Calculated properties

the gas-phase reaction SiH3(NMe2) + NH3 → SiH2(NH2)(NMe2) + H2
functional: CCSD(T)//PBE0-D3(BJ)
remark: not checked against measurements; the barrier from the reactants' complex may be much higher
enthalpy of activation at 298 K (one step, relative to separated reactants): 153.2 kJ/mol

free-standing single layer of 1T-ZrS2 with one adsorbed fluorine atom
functional: DFT-HSE06
remark: the same atoms are lower as another defect; such values missed their lab check
ε(1-/1+) − Ev: 0.46 eV
Ec − ε(1-/1+): 1.60 eV
(+1/-1) charge transition level relative to the vacuum level: -6.65 eV

Te at the Σ9 (221)[1-10] symmetric tilt grain boundary in fcc Cu, substituting for Cu 2.2 Å from the boundary plane, one solute atom per 0.77 nm²
functional: DFT-r2SCAN
remark: this method missed its lab check
segregation energy relative to a substitutional site in bulk Cu (negative = favorable segregation): -0.37 eV

amorphous 3:1:2 indium-gallium-zinc oxide, O atom (bonded to 1 In and 3 Zn; 3.04 Å from the defect) at an O vacancy holding one H (charge +1; as H on metal; the missing O was bonded to 1 In, 1 Ga and 2 Zn; nearest metals Ga at 1.7 Å, In at 2.2 Å, Zn at 2.9 Å, Zn at 3.0 Å and Zn at 3.0 Å)
functional: LAK on r²SCAN geometries
remark: such values missed their lab check; a learned potential made the glass; includes a lasting rearrangement of the glass
oxygen-17 quadrupolar coupling C_Q: 4.19 MHz

CH3C(O)NC* dissociation into CH3CO* and CN* on Rh(111)
functional: optB88-vdW//rev-vdW-DF2
remark: the same calculation in rev-vdW-DF2 missed its lab check
transition-state energy relative to the adsorbed reactant: 1.04 eV

homogeneous gas reaction in which RhCl(CO)2 oxidatively adds SiH2Cl2 to afford RhH(SiHCl2)Cl(CO)2
functional: CCSD(T)//ωB97X-D3(BJ)
remark: the same calculation in ωB97M-V missed its lab check on transition metals' reaction enthalpies
enthalpy change of the reaction at 298 K: -95.7 kJ/mol

amorphous SiO2, one H2 molecule
functional: transition-state theory on r²SCAN on r²SCAN+rVV10 geometries
remark: not checked against measurements; a learned potential made the glass; uncertain by an order of magnitude or more; in some cells one of the path's saddles is unconfirmed, so the barrier may be too low
base-10 logarithm of the dilute-gas permeability P in mol/(m s Pa) at 25 °C, median across 5 cells: -20.6
base-10 logarithm of the dilute-gas permeability P in mol/(m s Pa) at 200 °C, median across 5 cells: -17.8
base-10 logarithm of the dilute-gas permeability P in mol/(m s Pa) at 400 °C, median across 5 cells: -16.3
base-10 logarithm of the dilute-gas permeability P in mol/(m s Pa) at 900 °C, median across 5 cells: -14.7

a-InZnO (In:Zn = 1:3), O atom (bonded to 3 Zn; to 4 Zn without the defect; 1.49 Å from the defect) at interstitial H (charge -1; as a hydroxyl; nearest metals Zn at 2.3 Å, Zn at 2.3 Å, Zn at 2.4 Å, Zn at 2.5 Å and Zn at 2.7 Å)
functional: DFT-r2SCAN
remark: not checked against measurements; a learned potential made the glass; it may ionize in a larger cell; metals trap two of the electrons, and in HSE06 such forms are almost never as stable as charge +1; includes a lasting rearrangement of the glass; without the cell's charged background, about 0.2 eV higher per unit of positive charge; with the core hole its sign may differ
O 1s binding energy shift in the initial-state approximation, relative to the O mean in the pristine film: -0.53 eV
change in the atom's initial-state O 1s binding energy on introducing the defect: -0.55 eV

Ta5As4 (I4/m), r2SCAN structure
functional: LAK
ρ₀λ product along a (constant mean free path approximation): 43.4 ×10⁻¹⁶ Ω m²
ρ₀λ product along c (constant mean free path approximation): 19.5 ×10⁻¹⁶ Ω m²
resistivity times electron mean free path (same λ for all states, from the directional mean of the conductivity): 30.8 ×10⁻¹⁶ Ω m²

underdense amorphous InGaZnO4 of density 4.75 g/cm³, Zn atom (bonded to 4 O; 1.97 Å from the defect) at an O vacancy (charge +2; the missing O was bonded to 1 In, 1 Ga and 1 Zn; nearest metals Zn at 2.0 Å, In at 2.3 Å, Ga at 2.9 Å, Zn at 3.2 Å and Ga at 3.3 Å)
functional: DFT-r2SCAN
remark: not checked against measurements; a learned potential made the glass; without the cell's charged background, about 0.2 eV higher per unit of positive charge; with the core hole its sign may differ
Zn 1s binding energy shift in the initial-state approximation, relative to the Zn mean in the pristine film: 0.39 eV
change in the atom's initial-state Zn 1s binding energy on introducing the defect: 0.17 eV

carbon-bridged OSG (SiCOH) with bridging CH2:O = 1:3 (model Si32C16O48H32), reaction Si-C + HCl → Si-Cl + H-C of one molecule with one Si-C bond, one site picked for a low-lying TS, d(Si–C) = 1.87 Å, attacked Si bound to 2 O + 2 C, leaving C to 2 H + 2 Si, ∠Si–C–X = 109°, 110°, 111°
functional: r²SCAN on r²SCAN+rVV10 geometries
remark: the same calculation in r2SCAN+rVV10 missed its lab check on reaction energies; the glass is a bond-switching model
energy change on reaction, starting from the free gas and the gas-free glass (negative when favoured): 0.13 eV

zinc-blende SiGe (F-43m), interstitial Ge, an ordered alloy, charge +1, spin 1/2, about Cs symmetry, nucleus: Ge with 3 Si at 2.39 to 2.42 Å and 1 Ge at 2.48 Å, 3.19 Å from the atom with the most spin
functional: DD-PBE0 on HSE06 geometries
remark: this charge is never the stable one
N↑ − N↓ in the atom's Voronoi cell: 0.029 electrons

O atom adsorbed on bare GaSb(110), adsorbate surface density 0.63 × 10¹⁸ m⁻²
functional: rev-vdW-DF2//r²SCAN+rVV10
remark: the same calculation in r2SCAN+rVV10 missed its lab check
adsorption energy, negative when adsorption is favourable: -4.90 eV
adsorption energy with respect to 1/2 O2(g): -1.82 eV

gaseous pyridazine
functional: PBE0-D3(BJ)//ωB97X-D3(BJ)
remark: this method's mean absolute error is over its lab check's limit; more diffuse functions might bind the anion more; the ion is at best metastable; a dipole-bound anion wouldn't show in this basis
EA_adiab: 0.01 eV

antipolar orthorhombic (Pbca) ZrO2 doped with 3.12 cat.% Ba, charge-compensated by oxygen vacancies on 1.56% of the O sites, in-plane lattice fixed to the polar phase's (111) plane at -2% biaxial strain, most stable orientation of this phase, one Zr31BaO63 special quasirandom structure
functional: HSE06 on r²SCAN+rVV10 geometries
remark: not checked against measurements
energy above the polar Pca2_1 film: -21.6 meV per formula unit

gas-phase dissociative electron attachment e⁻ + Se(vinyl)2 → Se(vinyl) + C2H3⁻
functional: PBE0-D3(BJ)//ωB97X-D3(BJ)
remark: not checked against measurements
0 K thermochemical threshold energy: 2.47 eV

the gas-phase reaction SiI4 + H2O → SiI3(OH) + HI
functional: ωB97M(2)//PBE0-D3(BJ)
reaction enthalpy ΔHr at T = 298 K: -22.2 kJ/mol

the aqueous reaction SiF(CH3)2(OSiH3) + H2O → SiF(OH)(CH3)2 + SiH3(OH), undissociated molecules at 1 mol/L in pure water, no explicit solvent
functional: ωB97M-V/SMD//B3LYP-D4
remark: checked against only a few measurements
ΔG at 25 °C: 5.1 kJ/mol
electronic reaction energy: 18.2 kJ/mol

hydroxylated monoclinic ZrO2(-111) with 4.5 bridging OH nm⁻², reaction O-H* + Zr(NMe2)4 → O-Zr(NMe2)3* + HNMe2 (Zr(NMe2)4 = tetrakis(dimethylamido)zirconium) at a full inhibitor layer of (dimethylamino)trimethylsilane (bound by SiMe3(NMe2) + H* → SiC3H9* + C2H7N; 3.0 per nm²), less one molecule per cell,, 1.33 nm² supercell
functional: optB88-vdW//r²SCAN+rVV10
remark: not checked against measurements
energy change of reaction from isolated reactants to adsorbed products: -1.95 eV
ΔE_rxn (separated reactants → separated products): -1.17 eV

Si (Fd-3m), (311)-oriented surface, 18.0 Å thick slab, stepped cut, 7.69 × 13.33 Å surface cell, γ = 73°
functional: DFT-r2SCAN
remark: may be a surface state
energy to raise an electron from the highest filled state to the vacuum level: 4.96 eV

gaseous TeS, name: tellurium monosulfide
functional: ωB97M-V//ωB97X-D3(BJ)
cation relaxation energy (E_relaxed − E_neutral geometry): -0.05 eV
energy of the relaxed anion relative to the anion at the neutral geometry: -0.14 eV

half-monolayer (2×1) phase of O in triply coordinated sites on Mo(110), surface Mo atom (bonded to O and 10 Mo, and to N of the adsorbate; 1.0 Å below the adsorbate-free surface's top heavy atom) beside intact adsorbed SiMe2(NMe2)2, adsorbed at a surface density of 0.89 × 10¹⁴ per cm²
functional: r²SCAN ΔSCF on r²SCAN+rVV10 geometries
remark: its lab check passed, but had no case like this
Mo 3d5/2 core-level binding energy relative to EF (calibrated against one experimental peak): 228.11 eV
Mo 3d5/2 BE shift from the substrate signal: 0.21 eV
initial-state term of ΔEB(Mo 3d5/2) relative to the substrate line: 0.38 eV
ΔBE_final(Mo 3d5/2) vs. substrate peak: -0.17 eV

gaseous Me2CO, name: acetone
functional: ωB97M-V//ωB97X-D3(BJ)
vertical ionisation energy (VIE): 9.67 eV
first adiabatic ionization energy: 9.54 eV

a-Ta2O5 with a surface OH coverage of 4.7 per nm², H2O adsorbed on a full inhibitor layer of aniline (bound by aniline + OH* → C6H6N* + H2O; 3.9 per nm²), 1.27 nm² supercell
functional: r²SCAN+rVV10
remark: one patch of a glass that a learned potential made; the slab has a lower form
closest approach of the molecule's O to any surface Ta atom: 2.21 Å
net Bader charge of the adsorbed molecule: 0.04 e